First-principles data

Compound & Space group & Case & Theory & Density of states N(E) averaged over approximately EF ± 0.2 eV [states/eV per atom] \\
\hline
NbC & - & (001) film, about 11 Å thick & WC & 0.370 \\
Ge₃C & R3m, No. 160 & (112̄0) slab, 5.4 Å thick & PBEsol & 0.435 \\
Ru & - & (001) film, about 9 Å thick, with Pt for the outermost Ru & r2SCAN & 0.997 \\
Mo₂As₂O & R3̄m, No. 166 & (0001) slab, 18.9 Å thick & r2SCAN & 0.799 \\